Relaxed structures from a DFT study of Zn on Al's site near the interface of amorphous Al2O3 on amorphous InGa3Zn2O8

They can include metastable forms and reference structures, such as a clean host or a free molecule. Learned potentials proposed many of the starting structures, and made any amorphous part.

A periodic cell (Al103Ga60In20O316Zn41, net moment 1 μB), relaxed in HSE06:
540
Lattice="11 11 0 -11 11 0 0 0 25.3497" pbc="T T T"
Ga -2.637 3.953 0.214
O -3.146 9.357 0.22
O 7.868 9.357 0.238
O 0.282 9.934 0.247
Ga -2.628 14.968 0.21
In 2.512 14.877 0.324
O 0.318 20.943 0.309
In 2.516 3.905 0.403
O -5.396 7.159 0.677
O 5.668 7.171 0.73
Zn -3.501 11.295 0.709
Zn 7.485 11.289 0.675
Zn -7.412 11.708 0.698
Zn 3.586 11.718 0.663
Ga -1.415 9.108 0.911
Ga -5.462 16.237 0.942
Ga 5.53 16.216 0.945
Ga 3.404 7.336 0.985
Ga 3.447 18.304 0.983
Ga -1.41 20.122 0.966
O -2.065 5.517 1.129
O 3.679 5.478 1.107
O 3.676 16.434 1.111
O -2.05 16.521 1.129
In -0.036 6.209 1.228
O 1.495 7.737 1.172
O -5.231 14.181 1.194
O 5.776 14.18 1.181
O 1.54 18.75 1.219
In -0.011 17.233 1.32
O -2.037 2.891 1.604
O -2.057 13.877 1.582
Zn -0.096 13.941 1.597
Zn -0.091 2.913 1.67
O 3.274 10.158 1.734
O 0.315 12.046 1.682
O -8.035 13.332 1.688
O 2.949 13.337 1.664
O 0.339 1.037 1.758
O -7.702 10.154 1.774
Zn -9.539 9.701 1.919
Zn 1.43 9.743 1.857
O -2.03 10.556 2.131
O 8.977 10.563 2.155
O -4.732 11.361 2.215
O 6.269 11.36 2.195
O 0.725 4.515 2.347
O -1.128 7.823 2.323
O 0.621 15.506 2.43
O -1.136 18.826 2.379
Ga -4.953 13.114 2.621
Ga 6.036 13.106 2.607
O -7.054 7.815 2.742
O 3.924 7.841 2.726
O -5.018 5.508 2.78
Zn -2.69 6.438 2.759
O -5.024 16.507 2.784
Zn -2.697 17.43 2.769
O -3.764 8.013 3.081
O 7.239 8.011 3.125
Ga -0.714 11.429 3.086
Ga 10.288 11.408 3.142
Zn -2.35 3.703 3.279
Ga -5.385 7.282 3.32
Ga 5.603 7.292 3.276
Zn -2.306 14.687 3.273
Ga 3.839 9.918 3.445
Ga 2.806 13.056 3.447
Ga -7.13 9.917 3.477
In -3.711 10.013 3.475
In 7.278 10.018 3.472
Ga -8.18 13.043 3.467
O 0.365 9.882 3.565
O 0.378 20.871 3.611
O 4.641 13.558 3.848
O 0.952 6.766 3.898
O -3.719 13.463 3.942
O 7.265 13.458 3.937
O -6.349 13.557 3.864
Zn -6.237 15.588 3.911
Zn 4.749 15.59 3.897
O 0.947 17.762 3.913
Ga -0.283 8.119 3.951
Ga -0.287 19.116 3.995
Ga 1.252 4.853 4.08
O 2.847 11.392 4.123
Ga 1.238 15.846 4.115
O -8.115 11.39 4.167
O -1.005 1.851 4.295
O -2.321 5.268 4.303
Zn 2.813 7.161 4.284
O -1.002 12.842 4.271
O -2.316 16.252 4.305
Zn 2.807 18.157 4.273
O -5.569 9.771 4.412
O 5.403 9.793 4.387
O 1.748 2.981 4.579
O 1.754 13.976 4.596
O 3.092 5.229 4.663
O 3.092 16.232 4.673
O -8.034 8.934 5.006
O 2.94 8.95 4.994
O -2.402 10.682 4.964
O 8.605 10.688 4.955
O -5.855 7.222 5.146
O 5.097 7.236 5.111
Zn -9.387 10.36 5.127
Zn 1.579 10.369 5.101
Ga -2.698 12.528 5.205
Ga 8.296 12.534 5.208
O -0.957 8.053 5.632
Ga -5.53 13.47 5.57
Ga 5.469 13.472 5.552
O -5.106 15.274 5.625
O 5.893 15.274 5.613
O -0.965 19.045 5.663
O 0.516 4.723 5.821
Zn -0.308 2.934 5.864
Ga 4.593 8.869 5.942
Zn -0.295 13.911 5.859
O 0.518 15.712 5.856
Ga -6.387 8.847 5.967
O -4.359 12.185 6.136
O 6.634 12.18 6.117
In -3.207 4.999 6.204
In -3.2 15.985 6.202
Zn 4.8 5.889 6.398
Zn 4.795 16.864 6.411
O -2.261 2.88 6.492
In 2.433 3.878 6.514
O -2.243 13.865 6.487
In 2.431 14.869 6.535
Zn -0.258 6.359 6.584
Zn -0.262 17.352 6.612
In -1.893 9.585 6.706
In 9.1 9.591 6.704
O 0.589 10.311 6.704
O -6.963 13.451 6.746
O 4.043 13.453 6.738
O 0.606 21.32 6.715
O -6.469 10.44 6.993
O 4.525 10.452 6.981
O -3.91 9.182 7.245
O 7.086 9.191 7.236
O 0.952 2.501 7.449
Ga -4.701 10.824 7.37
Ga 6.294 10.83 7.362
O -1.826 5.753 7.46
O 1.306 7.079 7.514
O 0.952 13.475 7.454
O -1.834 16.742 7.471
O 1.318 18.084 7.491
O -4.702 17.029 7.64
O 3.627 5.1 7.723
O -4.697 6.016 7.652
O 3.624 16.096 7.741
O -6.777 8.044 7.77
O 4.213 8.057 7.755
Ga 0.851 8.777 7.794
Zn -9.498 11.637 7.772
Zn 1.51 11.615 7.768
Ga 0.861 19.779 7.792
O -2.139 11.271 8.078
O 8.87 11.282 8.073
Ga 4.443 12.926 8.444
O -0.892 8.898 8.501
Ga -6.562 12.921 8.453
In -2.973 13.211 8.46
In 8.036 13.229 8.469
O -0.892 19.869 8.462
Zn 2.883 6.715 8.695
Ga -7.14 9.777 8.664
Ga 3.862 9.786 8.655
O -4.887 12.153 8.709
O 6.123 12.167 8.694
Zn 2.876 17.714 8.685
In -4.821 7.823 8.783
In 6.166 7.828 8.768
O -8.953 9.505 8.948
O 2.044 9.526 8.924
O -7.857 11.738 8.89
O 3.152 11.743 8.89
Ga -5.575 15.837 8.916
Ga 5.449 15.837 8.944
O -3.9 14.985 9.021
O -3.876 3.999 9.067
Ga 0.369 2.76 9.224
Zn -2.218 5.148 9.229
Ga 0.357 13.736 9.225
Zn -2.235 16.113 9.229
O -1.357 3.228 9.518
O -1.371 14.206 9.514
O -5.538 9.681 9.645
O 5.469 9.697 9.628
O 0.264 0.889 9.699
O 0.256 11.874 9.713
O -6.519 14.3 9.655
O 4.493 14.301 9.65
O 1.618 3.962 9.843
Ga -1.399 10.925 9.776
Ga 9.602 10.954 9.772
O 1.616 14.946 9.827
O 4.839 6.298 9.943
Ga -1.495 7.923 9.938
Ga -1.517 18.901 9.881
O -6.119 6.301 9.969
O -3.209 7.308 9.974
O -3.229 18.297 9.956
O -0.907 6.251 10.346
O -0.928 17.238 10.334
Zn -9.065 11.062 10.376
Zn 1.932 11.052 10.369
Zn -4.718 11.227 10.572
Zn 6.297 11.242 10.554
O -2.787 11.981 10.565
O 8.223 12.013 10.559
O 2.14 17.907 10.625
O 2.155 6.925 10.668
Ga 3.081 3.344 10.839
Ga 3.087 14.347 10.827
O -1.219 20.473 10.949
O -1.201 9.481 11.012
In 0.744 16.409 11.132
In 0.758 5.431 11.177
O -8.028 9.817 11.374
O 2.981 9.809 11.357
O 2.454 12.759 11.537
In -1.855 2.607 11.649
O -8.551 12.757 11.556
Ga 4.392 6.37 11.742
In -1.87 13.558 11.659
Zn -3.196 17.294 11.728
Zn -3.168 6.322 11.754
Ga 4.441 17.367 11.764
Ga 2.203 8.298 11.941
Ga 2.212 19.277 11.888
O -0.026 3.574 11.982
O -0.027 14.514 11.953
O 3.575 15.662 12.039
O 3.543 4.664 12.052
O -5.68 11.992 12.088
O 5.336 12.025 12.062
O -2.788 15.437 12.122
O -2.791 4.463 12.15
O -4.925 6.921 12.423
O 6.045 6.912 12.377
Zn 3.699 11.155 12.537
Zn -7.318 11.132 12.588
O -0.682 1.135 12.821
Ga 1.094 12.536 12.824
Ga -1.153 20.063 12.773
Ga 1.106 1.543 12.855
Ga -1.142 9.108 12.87
O -0.691 12.091 12.854
O -2.524 18.834 12.928
O 0.626 19.291 12.948
O 3.494 7.463 13.004
O -2.499 7.853 12.973
O 0.633 8.328 13.023
O 3.492 18.457 12.987
O 0.66 16.601 13.243
O 0.628 5.652 13.298
Ga -4.807 12.837 13.425
Ga 6.206 12.856 13.408
Ga 6.715 8.231 13.514
O 1.993 11.068 13.526
Ga -4.253 8.247 13.561
O -9.032 11.062 13.575
O -2.964 13.095 13.622
O 8.045 13.109 13.608
O -4.998 14.65 13.647
Al 0.072 4.056 13.701
O 6.012 14.663 13.689
Al 0.068 15.021 13.664
Al -3.162 4.091 13.837
O -4.424 10.037 13.819
O 6.572 10.025 13.772
Zn -6.861 15.136 13.779
Al -3.171 15.074 13.809
Zn 4.14 15.143 13.771
O 1.312 2.865 14.08
O 1.313 13.847 14.062
Al 0.733 18.016 14.218
Al 0.714 7.054 14.301
O 9.726 10.036 14.323
O -1.275 10.031 14.458
O -1.442 4.021 14.598
Ga -1.54 11.952 14.607
Ga 9.456 11.968 14.556
O -1.437 15.003 14.568
O -3.5 16.615 14.723
O -3.48 5.609 14.794
Al -7.249 7.491 14.832
Al 3.76 7.485 14.842
O 4.23 5.695 15.032
O 4.231 16.704 15.029
O -5.213 7.614 15.105
O 5.797 7.609 15.085
O -7.637 9.283 15.112
O 3.407 9.294 15.089
O 5.556 12.349 15.114
O -5.47 12.355 15.137
Al -9 10.454 15.213
Al 2.05 10.467 15.155
O -0.672 18.27 15.205
O 2.11 6.775 15.281
Al 6.513 10.828 15.309
O 2.097 17.768 15.25
O -0.653 7.286 15.354
Al -4.504 10.844 15.354
O 3.325 3.42 15.519
O 3.342 14.422 15.497
Al -5.094 5.793 15.632
Al -5.089 16.781 15.609
Al -2.218 17.481 15.674
Al -1.041 19.979 15.748
Al -2.218 6.502 15.755
Al 1.499 13.503 15.834
O -0.436 1.901 15.875
Al 1.48 2.513 15.858
Al 2.583 5.117 15.895
O 8.116 11.349 15.895
O -2.912 11.388 15.938
O -0.415 12.915 15.904
Al 2.588 16.118 15.878
Al -1.015 9.002 15.965
O 0.721 9.657 16.04
O 2.351 11.956 16.034
O 0.886 4.274 16.121
O -2.706 8.23 16.096
O -8.701 11.952 16.072
O 0.915 15.266 16.105
O -2.671 19.222 16.074
O 0.625 20.639 16.084
Al -6.177 13.687 16.192
Al 4.85 13.694 16.156
Al -1.113 3.564 16.393
Al -1.098 14.6 16.396
O -5.104 15.102 16.446
O -5.248 9.8 16.538
O 5.795 9.791 16.513
O 5.875 15.127 16.479
Al -4.375 8.218 16.748
Al 6.654 8.206 16.737
Al 4.128 9.351 16.725
Al -6.913 9.346 16.754
O -1.976 16.176 16.831
O -2.831 2.852 16.943
O -1.948 5.171 16.926
O -6.902 7.632 17.003
O 4.103 7.642 16.998
O -2.781 13.874 17.024
O -4.246 17.379 17.145
O -4.238 6.377 17.17
Al -3.593 15.421 17.349
Al -3.601 4.4 17.357
Al -2.934 12.213 17.512
Al 8.077 12.189 17.469
O 2.716 5.307 17.634
O -8.12 10.152 17.626
O 2.972 10.193 17.628
O 4.442 12.932 17.649
O 2.712 16.305 17.626
O -6.624 12.913 17.675
O 1.625 2.529 17.821
Al 1.219 9.624 17.769
O 1.692 13.51 17.8
Al 1.125 20.578 17.841
Al -8.269 11.992 17.942
Al 2.816 12.016 17.907
O -0.725 9.125 18.091
O -0.61 3.461 18.22
Al 1.261 4.344 18.239
Al 2.952 6.983 18.154
O 1.489 7.962 18.228
O -0.475 14.499 18.211
Al 1.287 15.298 18.206
Al 2.965 17.973 18.168
O 6.658 11.584 18.333
O 1.469 18.891 18.278
O -0.677 20.112 18.329
O -4.366 11.609 18.352
O 0.283 16.854 18.389
O -4.067 8.527 18.473
O 6.937 8.511 18.468
O -1.514 11.838 18.501
O 9.456 11.821 18.51
Al 0.019 1.812 18.58
O 0.209 5.739 18.566
O -10.027 11.206 18.623
O 1 11.193 18.606
Al 0.068 12.799 18.551
Al -3.65 6.826 18.928
Al -0.153 7.437 18.945
Al -3.694 17.791 18.943
Al -1.434 5.059 18.952
O -3.388 4.775 19.073
O -1.908 6.867 19.072
O -3.603 15.774 19.078
Al -0.256 18.465 19.066
Al -5.799 12.507 19.22
Al 5.267 12.535 19.202
Zn -1.554 15.906 19.155
O -1.948 17.86 19.158
Al -1.426 10.261 19.342
Al -4.533 10.035 19.411
Al 6.488 10.037 19.399
Al 9.553 10.288 19.424
O -6.209 9.333 19.608
O 3.535 11.921 19.644
O 4.83 9.348 19.661
O -7.525 11.871 19.678
O 3.535 6.823 19.789
O 3.59 17.801 19.782
O 1.945 4.263 20.04
O 1.913 15.311 20.025
O -4.933 6.422 20.083
O 6.028 6.46 20.141
O 6.096 13.891 20.117
O -2.924 10.095 20.215
O -5.014 13.865 20.171
O 0.556 1.895 20.29
O 8.053 10.054 20.261
O 0.592 12.899 20.273
Al 1.094 11.144 20.491
Al -9.927 11.153 20.514
Al -4.851 15.687 20.513
Al 6.254 15.683 20.508
Al -5.99 7.82 20.612
O -8.857 9.704 20.59
O 2.22 9.747 20.602
O -5.211 11.404 20.628
O 5.828 11.455 20.629
O -1.127 4.716 20.678
O 0.285 7.502 20.663
Al 4.993 7.842 20.667
Al -7.16 10.392 20.697
Al 3.898 10.478 20.678
O 0.277 18.392 20.746
Al 3 5.499 20.795
O -0.452 10.319 20.775
Al 3.049 16.487 20.795
O -0.489 21.371 20.857
O -1.097 15.653 20.979
Al 1.392 3.063 21.231
Al 1.441 14.061 21.226
O 4.465 15.56 21.336
O 4.424 4.607 21.388
Al 0.131 5.838 21.526
Al 1.829 8.145 21.529
O -4.636 8.593 21.529
Al -4.416 12.759 21.489
Al 6.691 12.806 21.474
Al 1.821 19.136 21.566
O 6.327 8.605 21.651
Al 0.241 16.767 21.696
O 1.883 6.25 21.924
O 3.68 8.19 21.906
O -7.287 8.289 21.865
Al 7.718 9.544 21.927
Al -3.29 9.562 21.868
O -3.719 4.864 22.022
O -2.722 13.233 21.964
O 8.362 13.335 21.98
O -3.777 15.826 22.027
O 2.012 17.294 21.955
Al -2.031 4.207 22.143
Al -2.205 14.977 22.145
O 2.834 13.391 22.159
O -8.236 13.467 22.246
O -9.875 11.387 22.305
O 1.106 11.38 22.288
O 0.493 3.992 22.394
O -7.004 10.941 22.49
O 4.021 10.912 22.492
O 0.773 15.051 22.476
Al -0.275 10.168 22.588
Al 4.239 14.356 22.614
Al -0.269 21.185 22.645
O -1.811 9.059 22.711
Al -6.793 14.395 22.663
O -1.119 6.045 22.771
O 5.735 13.44 22.831
O -1.789 20.028 22.753
O -3.836 11.05 22.858
O 7.22 11.084 22.867
O -5.317 13.434 22.858
O 0.905 8.816 23.03
Al 2.587 11.824 23.023
Al -8.418 11.852 23.055
O -0.743 17.06 23.122
O 0.911 19.826 23.074
O -5.919 6.392 23.348
Al -4.35 5.764 23.419
Al -4.334 16.763 23.439
O 5.106 6.406 23.458
Al -1.672 7.479 23.543
Al -6.72 7.901 23.465
Al 4.308 7.923 23.498
Al -5.561 10.784 23.536
Al 5.485 10.792 23.521
Al -2.524 12.265 23.474
Al 8.537 12.353 23.472
Al -1.583 18.474 23.628
O -1.678 3.789 23.943
O -0.98 11.474 23.853
O 10.042 11.484 23.899
O -1.717 14.789 23.889
O -3.348 7.112 24.011
Al 0.034 15.234 24.031
O -3.288 18.086 24.01
Al 0.086 3.995 24.067
O -5.541 9.121 24.124
O 5.483 9.14 24.166
O -6.9 14.482 24.421
O 4.11 14.462 24.372
O 2.969 8.045 24.643
O 2.968 19.009 24.64
O -8.831 11.612 24.712
O 2.147 11.661 24.684
Al 5.776 13.588 24.746
O -4.313 4.586 24.812
Al 1.124 8.411 24.775
Al -5.244 13.576 24.773
O -4.304 15.577 24.823
Al 1.143 19.41 24.822
O -5.83 11.843 24.917
O 5.189 11.855 24.9
O -3.434 12.876 24.856
O 7.588 12.909 24.865
O 0.969 5.178 25.01
O -0.667 7.73 24.986
Al -4.348 8.18 25.048
Al 6.689 8.166 25.049
O 0.499 13.721 25.02
O 0.56 2.629 25.082
O 1.001 16.231 25.115
O -0.656 18.787 25.099
Al 0.459 0.783 25.247
Al 0.425 11.845 25.171
